Calculated properties

Na2MgPt3 (space group P63/mmc), neutral Mg vacancy by r2SCAN → change of the net moment by a vacancy 0.00 μB
Ce2TaC2 (space group Immm) by r2SCAN → density 9.51 g/cm³, energy above competing phases 110 meV/atom, cohesive energy 6.59 eV/atom, states at Fermi level 1.08 per eV per atom
Na2Ge2O3 (space group I213) by PBE0 → calculated band gap 2.48 eV
La2RuCu2 (space group Cmcm) by r2SCAN → net magnetic moment 0.00 μB/atom
CuSc2Hf2N5 (space group R-3m), (01-18) surface by r2SCAN → surface energy 1.45 J/m2
Ba2Cu3Ag14 (space group R-3m) by r2SCAN → formation energy -0.07 eV/atom
Ca17AuMo5ReO36 (space group P1) by r2SCAN → volume 13.9 Å³/atom
Ti17Ta3PtAu11C16 (space group P3m1) by r2SCAN → formation energy -0.77 eV/atom
Nd32RhBi15Sb16 (space group Pm-3m) by r2SCAN (remark: 4f moments left out) → net magnetic moment 0.00 μB/atom
NaPbBi7Si6O24 (space group P3), (12-30) surface by r2SCAN → surface energy 0.66 J/m2
molybdic oxide (MoO3) (space group P-62m) by r2SCAN → formation energy -2.04 eV/atom; vs experiment: MoO3 (orthorhombic MoO3 type, Pnma): formation enthalpy -180.3 kcal/mol (298 K)
Na8Th3ZrTe12 (space group C2), (10-1) surface by r2SCAN → surface energy 0.60 J/m2